First-principles data

With HSE06 hybrid DFT, we obtain for olivine AsFeLiO<sub>4</sub> in Pnma (remark: not the ground state) a calculated band gap of 2.44 eV.
Calculations on a neutral Sc vacancy (site 1 of 2) in Sc4AlN5 in C2/m (30-atom cell, from the pure elements) with DFT-LDA (remark: doubtful: it includes the strain energy of another functional's geometry) yield a formation energy of 9.89 eV.
With DFT (PBE), we obtain for Ag at the Ge position (AgGe) in monoclinic GeO<sub>6</sub>Si<sub>2</sub> in C2 (substituted fraction x = 1/4) a lattice constant a of 8.898 Å, a lattice constant b of 4.970 Å, a lattice constant c of 5.724 Å, a mean distance from the doped site to its 4 nearest neighbours of 1.987 Å and a change in volume per atom of 3.168 %.
With r2SCAN meta-GGA, we obtain for Mg at the Zn position (MgZn) (site 2 of 3) in 6H-SZn in P6<sub>3</sub>mc (substituted fraction x = 1/18) a lattice constant a of 3.817 Å, a lattice constant c of 18.73 Å, a mean distance from the doped site to its 4 nearest neighbours of 2.417 Å and a change in volume per atom of 0.871 %.